DFT results

Si2TeSe3 (space group Cm), (20-1) surface, ending in Se over Se and 2 Si, from the bulk band edges by r2SCAN+rVV10 -> E<sub>vac</sub> − E<sub>VBM</sub> 5.77 eV
rubidium tin telluride Rb<sub>2</sub>SnTe<sub>5</sub> (space group I4/mcm), (110) surface plane, terminated by a half-occupied layer of Rb, with Te beneath, from the bulk band edges by DFT-HSE06 -> E<sub>vac</sub> − E<sub>VBM</sub> 3.15 eV
In<sub>3</sub>AgAs<sub>2</sub>S<sub>2</sub> (114) (space group P-4m2), In3AgAs2S2-terminated, with In3AgAs2S2 beneath, from the bulk band edges by r2SCAN+rVV10 -> E<sub>vac</sub> − E<sub>VBM</sub> 5.31 eV
ordered Hg<sub>0.5</sub>Cd<sub>0.5</sub>Te (010) (space group Pmn2<sub>1</sub>), terminated by a half-occupied layer of HgTe, with HgTe beneath, from the bulk band edges by DFT-HSE06 -> E<sub>vac</sub> − E<sub>VBM</sub> 5.42 eV
silver indium aluminum selenide Ag<sub>3</sub>InAl<sub>2</sub>Se<sub>6</sub> (space group I-4), (103) surface plane, terminated by 3 Ag, with 2 Se beneath, from the bulk band edges by DFT-HSE06 -> E<sub>vac</sub> − E<sub>VBM</sub> 6.06 eV
CrPSe<sub>3</sub>S (11-1) (space group C2/m), Se-terminated, with Se, P and Cr beneath, from the bulk band edges by DFT-HSE06 -> E<sub>vac</sub> − E<sub>VBM</sub> 6.25 eV
C<sub>4</sub>H<sub>8</sub>CuN<sub>4</sub>O<sub>8</sub> (110) (space group C2/c), terminated by 2 H, with O beneath, from the bulk band edges by r2SCAN+rVV10 -> E<sub>vac</sub> − E<sub>VBM</sub> 5.89 eV
barium tungsten oxide BaW<sub>2</sub>O<sub>6</sub> (space group C2/m), (021) surface plane, terminated by 2 O, with W beneath, from the bulk band edges by r2SCAN+U -> E<sub>vac</sub> − E<sub>VBM</sub> 4.89 eV
UNa<sub>2</sub>Te<sub>2</sub>O<sub>10</sub> (100) (space group C2/m), Na-terminated, with O beneath, from the bulk band edges by DFT-r2SCAN -> E<sub>vac</sub> − E<sub>VBM</sub> 5.52 eV
barium strontium tungsten oxide Ba<sub>2</sub>SrWO<sub>6</sub> (space group R-3), (0001) surface plane, terminated by a half-occupied layer of Sr, with Ba beneath, from the bulk band edges by DFT-HSE06 -> E<sub>vac</sub> − E<sub>VBM</sub> 4.08 eV
strontium iridium oxide Sr<sub>3</sub>IrO<sub>6</sub> (space group P2<sub>1</sub>/c), (010) surface plane, O-terminated, with O and SrO beneath, from the bulk band edges by DFT-HSE06 -> E<sub>vac</sub> − E<sub>VBM</sub> 6.22 eV
AgMg2InSe4 (space group Cm), (001) surface, ending in Ag over Se, from the bulk band edges by r2SCAN+rVV10 -> E<sub>vac</sub> − E<sub>VBM</sub> 4.74 eV
Ca<sub>2</sub>SiSe<sub>4</sub> (110) (space group Pnma), Se-terminated, with Se beneath, from the bulk band edges by r2SCAN+rVV10 -> E<sub>vac</sub> − E<sub>VBM</sub> 6.53 eV
lanthanum indium tungsten oxide LaInWO<sub>6</sub> (space group P-31c), (10-12) surface plane, O-terminated, with 2 O beneath, from the bulk band edges by DFT-r2SCAN -> E<sub>vac</sub> − E<sub>VBM</sub> 7.18 eV
La<sub>3</sub>SbO<sub>3</sub> (010) (space group C2/m), La<sub>3</sub>SbO<sub>3</sub>-terminated, with La<sub>3</sub>SbO<sub>3</sub> beneath, from the bulk band edges by DFT-HSE06 -> E<sub>vac</sub> − E<sub>VBM</sub> 2.70 eV
Al<sub>5</sub>C<sub>3</sub>N (21-30) (space group P6<sub>3</sub>mc), Al<sub>3</sub>CN-terminated, with Al<sub>4</sub>C<sub>4</sub> beneath, from the bulk band edges by DFT-HSE06 -> E<sub>vac</sub> − E<sub>VBM</sub> 4.64 eV